Computed values

tetragonal Nb$_{2}$La$_{3}$N$_{6}$ (space group I4/mmm, no. 139), DFT-r2SCAN optimised crystal structure; LAK; ballistic conductance per area (across the (001) plane): 0.0316 ×10¹⁵ S/m²; ballistic conductance per area (across the (100) plane): 0.245 ×10¹⁵ S/m²; ballistic conductance per area (across the (110) plane): 0.262 ×10¹⁵ S/m²; ballistic conductance per area (across the (101) plane): 0.240 ×10¹⁵ S/m²; ballistic conductance per area (across the (111) plane): 0.259 ×10¹⁵ S/m²
cubic LuH$_{2}$, DFT-r2SCAN optimised crystal structure; r²SCAN with spin–orbit coupling; ballistic conductance per area (across the (001) plane): 0.495 ×10¹⁵ S/m²; ballistic conductance per area (across the (110) plane): 0.534 ×10¹⁵ S/m²; ballistic conductance per area (across the (111) plane): 0.567 ×10¹⁵ S/m²